Simulation summary

Calculations on the (0001) face of Y2O3 (yttrium(III) oxide) (space group R-3c) (d_slab = 7.5 Å) with PBE0@PBE yield an ionization potential of 5.82 eV.

Calculations on the (010) face of ordered Hf0.5Zr0.5S2 (space group P21/c) (d_slab = 12.5 Å) with DFT (PBE) yield an ionization potential of 6.44 eV.

With DFT (PBE), we obtain for the (11-20) surface of In4GaSb5 (space group R3m) (4.6 Å film) an ionization potential of 4.82 eV.

Calculations on the (100) face of ordered Mg0.5Zn0.5Te (space group Pmn21) (d_slab = 6.7 Å) with PW91 yield an ionization potential of 5.52 eV.

With HSE06@PBE, we obtain for the (11-20) face of ordered Ga0.5Al0.5Sb (space group R3m) (d_slab = 4.4 Å) an ionization potential of 5.29 eV.

With PBE0@PBE, we obtain for the (001) surface of rock-salt PbSe (space group Fm-3m) (15.5 Å film) an ionization potential of 5.17 eV.

Calculations on the (010) face of InBr (indium(I) bromide) (space group Cmcm) (d_slab = 18.1 Å) with DFT (PBEsol) yield an ionization potential of 4.31 eV.

Calculations on a (110) slab of PbS (lead sulphide) (thickness ~8 Å, Zn replacing the outermost Pb atoms) with DFT-LDA yield an ionization potential of 5.78 eV.

With DFT (PBE), we obtain for a sheet of BiSbSeTe2 an ionization potential of 5.21 eV.

Calculations on a sheet of Ga4Se3S (space group Cm) (2 layers) with HSE06@PBE (remark: doubtful) yield an ionization potential of 5.90 eV.

Calculations on the (001) surface of monoclinic HfO2 (space group P21/c) (5.2 Å film) with PW91 yield an ionization potential of 6.99 eV.

With PBE+D3(BJ), we obtain for the (010) face of AgAlSSe (space group Cc) (d_slab = 12.5 Å) an ionization potential of 5.78 eV.

Calculations on the (100) face of ordered Sn0.5Si0.5O2 (space group P-421m) (d_slab = 4.5 Å) with DFT (PBEsol) yield an ionization potential of 7.77 eV.

Calculations on the (010) surface of TlSbSn2O6 (space group Amm2) (8.6 Å film) with DFT (PBEsol) yield an ionization potential of 5.28 eV.

With DFT (PBE), we obtain for the (0001) face of α-gallia (space group R-3c) (d_slab = 13.4 Å) an ionization potential of 6.98 eV.

With DFT (PBEsol), we obtain for the (11-20) face of 4H-zinc(II) sulfide (d_slab = 9.5 Å) an ionization potential of 6.12 eV. Experimentally, ZnS (phase not stated) has an ionisation energy of 7.5 eV.